First-principles data

Compound & Symmetry & Case & Method & Result \\
\hline
monoclinic CoZrSi & P2_1/m, monoclinic & (010) surface plane, 7.5 Å film & DFT (r2SCAN) & work function φ 4.23 eV \\
Tl2Cu2ZrS4 & C2/m & - & PET-MAD-S 1.6 (machine-learned potential) & bulk modulus K 43 GPa \\